Q: What does harmonic transition-state theory on optB88-vdW//rev-vdW-DF2 give for the reaction Mo(PhEt)2* → Mo(PhEt)* + PhEt* on Mo(110) precovered with 4.6 O per nm² (1.75 nm² cell, PhEt: ethylbenzene) (remark: the same calculation in rev-vdW-DF2 missed its lab check on clean surfaces' barriers; the path may rise further; any barrier to entering the layer is left out; only an estimate, as no saddle converged; may be too fast, as any rise to the separated fragments isn't counted)?
A: The log10(reaction probability per collision from the gas) at 300 °C, site blocking by the layer ignored is 0.0.

Q: What does harmonic transition-state theory on RPBE//rev-vdW-DF2 give for the reaction Rh(Me-amd)(CO)2* → Rh(CH3NC(CH3)NCH2)(CO)2* + H* on Rh(111) precovered with 10.2 H per nm² (1.57 nm² cell, Me-amd: N,N'-dimethylacetamidinate) (remark: may be too fast, as any rise to the separated fragments isn't counted)?
A: The log10(reaction probability per collision from the gas) at 300 °C, site blocking by the layer ignored is -4.3.